CsMgCo2Br8 (P-1, #2) by r2SCAN+U+rVV10 -> electrons per atom (filled shells, Cs 5p) 6.0, band centre from the Fermi level (filled shells, Cs 5p) -6.64 eV, electrons per atom (filled shells, Co 3d) 7.2, band centre from the Fermi level (filled shells, Co 3d) -3.41 eV, electrons per atom (filled shells, Br 4p) 5.5, band centre from the Fermi level (filled shells, Br 4p) -1.60 eV
MgPd2In (P4/mmm, #123) by r²SCAN -> resistivity times mean free path along worst axis 9.48 ×10⁻¹⁶ Ω m²